[CCSD(T)//ωB97X-D3(BJ)] gas-phase dissociative electron attachment e⁻ + ScCl3(SMe2) → ScCl2(SMe2)⁻ (as loosely held pieces) + Cl (remark: not checked against measurements; spin-contaminated): thermochemical threshold energy at 0 K = 4.89 eV